Simulation summary

r2SCANh predicts that ScInMoO6 [Pbcn, No. 60] has a V/N of 11.7 A^3/atom.
r2SCAN+U+rVV10 predicts that 2H-barium nickel trioxide (temperature: 300) has a phonon thermal conductivity in the c direction at 300 K from the BTE with r2SCAN+U force constants of 43.83 W/m-K.
PBEsol, with HSE06's band energies gives TlYS2 [R-3m, No. 166] (carriers: both) an abs(S) at n_h = 10¹⁸ cm⁻³ (same model) of 340 μV K⁻¹, a relative contribution of acoustic modes to the resistivity of holes, to the nearest 5% of 0.00 %, a hole density-of-states effective mass (HSE06 bands) of 0.38 mₑ and an ambipolar charge-carrier mobility (μ_amb) of 27 cm2/V·s.
DFT (r2SCAN) predicts that B-Nb2O5 [C2/c] has a bulk modulus B_0 of 122 GPa.
r2SCAN+U gives Ni(ClO4)Cl [C2/c, No. 15] a V/N of 14.5 A^3/atom.
hybrid DFT (HSE06) predicts that TiP2Se6 [R3, No. 146] has a calculated E_g (direct) of 2.00 eV.
DFT (r2SCAN) gives LaSm2Th4N7 [P1, No. 1] a polarization contrast in reflectance at 633 nm of 5 points and a red-green coordinate a* minus yellow-blue coordinate b* of 59.
DFT (r2SCAN) gives RuSi2 [Cmce, No. 64] a maximum directional lattice thermal conductivity at 300 K from the Boltzmann transport equation with r2SCAN of 21.37 W/m-K and a r2SCAN lattice thermal conductivity for 50 nm grains normalized to the bulk value at 300 K of 45 %.
DFT (r2SCAN) predicts that Y3CuSnS7 [P6_3, No. 173] has a magnetization M of 0.00 μB/atom.
hybrid DFT (HSE06) gives Rb2Zn5O6 [P-4m2, No. 115] an E_f of -1.34 eV per atom.
r2SCAN with the gap of HSE06, with independent particles predicts that HfSe2 (hafnium(IV) selenide) [R-3m, No. 166] (gap: HSE06, wavelength: 248, period: 100, width: 30, height: 150) has a film refractive index at 248 nm of 2.69 and an optical constant k of the film at 248 nm of 0.68.
hybrid DFT (HSE06) predicts that CaGa3N3 [R3m, No. 160] has a calculated E_g (direct) of 2.46 eV.